Computed values

[PET-OMat-S (machine-learned potential)] V2MnFe (P4/mmm), (110) surface, 4.0 Å film: surface energy γ = 2.67 J/m²
[DFT-PBEsol] Mg5In (P-62m): volume = 22.3 Å3/atom
[PBE+D3(BJ)] 3R-GaSe, nanosheet, 1 layer thick: average nearest-neighbor distance = 2.469 angstrom, height difference Δz between the highest and lowest atoms = 4.835 angstrom, lattice constant a = 3.776 angstrom
[SevenNet-l3i5 (machine-learned potential)] CaPd₃O₄ (Pm3̄n), N-for-O substitution, 1/16 substitution: substitution energy E_sub = 2.68 eV
[EAM (force field)] TiCu (P6̄m2), (112̄0) facet, d_slab = 8.1 Å: surface energy γ = 1.66 J/m²
[DFT-PBE] SiC (Cm), B substituting for C (next to 2 C and 2 Si), 1 in 15: substitution energy E_sub = -1.92 eV
[PBEsol+D3] beta-Ge3N4 (P63/m), (0001) surface, 7.7 Å film (remark: doubtful: it includes the strain energy of another functional's geometry): surface energy γ = 2.37 J/m²
[DFT-PBE] YAuPb (F-43m), (110) surface, 14.3 Å film: surface energy γ = 1.04 J/m²